DFT results

crystal  space group  system  method  remark  result
hexagonal GaN  -  Au_i defect, at the energy minimum of the migration path  PBEsol  not checked against measurements  lowest principal value of the elastic dipole (positive if it expands the crystal) (charge +1, Fermi level at the valence band top) 22.6 eV; middle principal value of the elastic dipole (positive if it expands the crystal) (charge +1, Fermi level at the valence band top) 25.4 eV; highest principal value of the elastic dipole (positive if it expands the crystal) (charge +1, Fermi level at the valence band top) 34.8 eV
hcp Co  -  Hf_Co defect  RPBE  this method missed its lab check  lowest principal value of the elastic dipole (positive if it expands the crystal) 10.8 eV; middle principal value of the elastic dipole (positive if it expands the crystal) 10.8 eV; highest principal value of the elastic dipole (positive if it expands the crystal) 12.5 eV
diamond cubic Si  -  Ru_i defect, ground-state structure at each charge state q  HSE06  the spin is unsure  lowest principal value of the elastic dipole (positive if it expands the crystal) (charge +1, Fermi level at the valence band top) 0.4 eV; middle principal value of the elastic dipole (positive if it expands the crystal) (charge +1, Fermi level at the valence band top) 0.4 eV; highest principal value of the elastic dipole (positive if it expands the crystal) (charge +1, Fermi level at the valence band top) 3.9 eV
ferroelectric orthorhombic HfO2  -  V_O–Al_Hf complex, ground-state structure at each charge state q  HSE06  not checked against measurements  lowest principal value of the elastic dipole (positive if it expands the crystal) (charge +1, Fermi level at the valence band top) -7.9 eV; middle principal value of the elastic dipole (positive if it expands the crystal) (charge +1, Fermi level at the valence band top) -0.1 eV; highest principal value of the elastic dipole (positive if it expands the crystal) (charge +1, Fermi level at the valence band top) 6.3 eV
zinc-blende SiGe  F-43m  interstitial P, an ordered alloy, in the lowest form on its migration path  r²SCAN  a rival form or path lies close; not checked against measurements  lowest principal value of the elastic dipole (positive if it expands the crystal) (charge -1, Fermi level at the valence band top) 3.7 eV; middle principal value of the elastic dipole (positive if it expands the crystal) (charge -1, Fermi level at the valence band top) 6.4 eV; highest principal value of the elastic dipole (positive if it expands the crystal) (charge -1, Fermi level at the valence band top) 20.3 eV
4H-SiC  P6_3mc  Hf_i defect, at the energy minimum of the migration path  HSE06  a rival form or path lies close; not checked against measurements  lowest principal value of the elastic dipole (positive if it expands the crystal) (charge +4, Fermi level at the valence band top) 2.6 eV; middle principal value of the elastic dipole (positive if it expands the crystal) (charge +4, Fermi level at the valence band top) 38.2 eV; highest principal value of the elastic dipole (positive if it expands the crystal) (charge +4, Fermi level at the valence band top) 41.5 eV
tetragonal rutile SnO2  -  Ti_Sn defect, ground-state structure at each charge state q  DD-r2SCAN  the supercell may bias an open shell's anisotropy; not checked against measurements  lowest principal value of the elastic dipole (positive if it expands the crystal) (charge +1, Fermi level at the valence band top) -9.5 eV; middle principal value of the elastic dipole (positive if it expands the crystal) (charge +1, Fermi level at the valence band top) -6.1 eV; highest principal value of the elastic dipole (positive if it expands the crystal) (charge +1, Fermi level at the valence band top) 1.3 eV
bixbyite In2O3  Ia-3  Ni on In's site, in its lowest form at each charge  DD-r2SCAN  the supercell may bias an open shell's anisotropy; not checked against measurements  lowest principal value of the elastic dipole (positive if it expands the crystal) (charge 0) -14.2 eV; middle principal value of the elastic dipole (positive if it expands the crystal) (charge 0) -10.1 eV; highest principal value of the elastic dipole (positive if it expands the crystal) (charge 0) -8.0 eV